{"compound": "monoclinic CdPbAsP", "space_group": "Cc, No. 9", "system": "(0 1 0) surface, 12.9 Å thick", "method": "GGA-PBEsol", "IP [eV]": 4.90}
{"compound": "monoclinic barium orthosilicate", "space_group": "P21/m, No. 11", "system": "(0 1 0) surface, 11.4 Å thick", "method": "GGA-PBEsol", "IP [eV]": 5.33}
{"compound": "tetragonal bismuth oxyselenide", "space_group": "I4/mmm, No. 139", "system": "Co-for-Bi substitution (CoBi), substituted fraction x = 1/10", "method": "r²SCAN", "unit cell dimension a [angstrom]": 3.865, "cell parameter along the c axis [angstrom]": 12.40, "mean dopant-site bond length (CN = 4) [angstrom]": 1.838, "per-atom volume change ΔV/V0 [%]": -0.518}
{"compound": "tetragonal CdAl2Te4", "space_group": "P-42m, No. 111", "system": "Mg-for-Al substitution (MgAl), substituted fraction x = 1/8", "method": "HSE", "ΔE_sub [eV]": 0.37}
{"compound": "trigonal ordered Cs0.5K0.5CdP", "space_group": "P-3m1, No. 164", "system": "(11-20) surface, 8.8 Å thick", "method": "GGA-PBEsol", "conduction band minimum below the vacuum level [eV]": 2.58}
{"compound": "Pd2AuZn", "space_group": "P4/mmm", "method": "GGA-PBEsol", "near-Fermi-level density of states (DOS, window half-width ≈ 0.4 eV) [states/eV per atom]": 0.287}
{"compound": "tetragonal Ca2PdIn", "space_group": "P4/mmm, No. 123", "system": "neutral vacancy on the Ca sublattice (VCa), 32-atom supercell, referenced to the pure elements", "method": "r²SCAN", "remark": "doubtful", "formation energy E_f [eV]": 1.18}
{"compound": "orthorhombic Ge5Si4C", "space_group": "Imm2, No. 44", "method": "GGA-PBEsol", "near-Fermi-level density of states (DOS, window half-width ≈ 0.4 eV) [states/eV per atom]": 0.102}
{"compound": "TiNiCu2", "system": "(001) film, about 10 Å thick ({001} on the underlying tetragonal axes), with Co for the outermost Cu", "method": "GGA-PBEsol", "computed band gap Eg [eV]": 0.00}
{"compound": "orthorhombic Sn3ZnO4", "space_group": "Amm2, No. 38", "method": "r2SCAN+D3(BJ)", "electron effective mass m* [mₑ]": 0.48}
{"compound": "trigonal KRhSe2", "space_group": "P-3m1, No. 164", "system": "(11-20) surface, 9.6 Å thick", "method": "GGA-PBEsol", "remark": "doubtful: the gap is so narrow that the bands may be crossed or inverted", "computed Eg^dir [eV]": 0.180}
{"compound": "hexagonal Tl3OAt", "space_group": "P63/mmc, No. 194", "method": "GGA-PBEsol", "hole conductivity effective mass (directional harmonic mean) [mₑ]": 0.269, "Voigt–Reuss–Hill shear modulus [GPa]": 13.23, "Young's modulus (Voigt–Reuss–Hill average) [GPa]": 33.53, "elastic stiffness c11 [GPa]": 41.29, "elastic stiffness c12 [GPa]": 16.69}
{"compound": "monoclinic Hf2Ti2P5", "space_group": "C2/m, No. 12", "method": "r²SCAN", "ΔEf [eV atom⁻¹]": -1.10}
{"compound": "Fr3IrF6", "space_group": "Fm-3m", "system": "neutral Ir interstitial, 30-atom cell", "method": "RS-DDH", "computed highest occupied to lowest unoccupied eigenvalue gap [eV]": 3.790, "net spin magnetization integrated over the cell [Bohr magnetons]": 1}
{"compound": "triclinic ordered RbPt2Se1.5S1.5", "space_group": "P1, No. 1", "method": "GGA-PBEsol", "remark": "doubtful", "hole conductivity effective mass (directional harmonic mean) [mₑ]": 1.114}
{"compound": "hexagonal CuAuO2", "space_group": "P63/mmc, No. 194", "system": "(10-10) surface, 7.7 Å thick", "method": "r²SCAN", "mean NN distance [angstrom]": 1.929, "separation of the film's two opposite outermost atomic planes [angstrom]": 6.853, "shortest interatomic distance d_min [angstrom]": 1.900}